Simulation summary

Within r2SCAN meta-GGA, O-vacancy defect near the interface of an amorphous Al2O3 film on amorphous InGaZnO4 (5.1 Å into the amorphous Al2O3 from interface 2, at a site bonded to 3 Al) (remark: one site in one model; one charge is only metastable; the same calculation in HSE06 missed its lab check) is found to have a (+1/0) charge transition level above the a-InGaZnO4 VBM of 2.29 eV.

O-vacancy defect near the interface of an amorphous SiO2 film on amorphous InGaZnO4 (3.1 Å into the amorphous InGaZnO4 from interface 2) was studied in r2SCAN meta-GGA (remark: one site in one model; the glass itself may hold the carrier; a lower structure may be missing; the same calculation in HSE06 missed its lab check), where its (+2/0) charge transition level above the a-InGaZnO4 VBM equals 1.46 eV.